Computed values

| compound | method | remark | result |
|---|---|---|---|
| nickel diffusion along the (11-24)[1-100] symmetric tilt grain boundary in hexagonal close-packed ruthenium | DFT (r2SCAN) | this method missed its lab check | relative energy of substitutional Ni, referenced to the most stable Ni state there 0.00 eV; substitutional nickel–ruthenium vacancy pair energy relative to the most stable nickel state there 1.39 eV; energy difference between the Ni interstitial or interstitialcy and the most stable state of Ni there 0.25 eV |
| Ni diffusion in fcc Rh (bulk) | DFT (r2SCAN) | this method missed its lab check | relative energy of substitutional Ni, referenced to the most stable Ni state there 0.00 eV; substitutional nickel–rhodium vacancy pair energy relative to the most stable nickel state there 1.80 eV |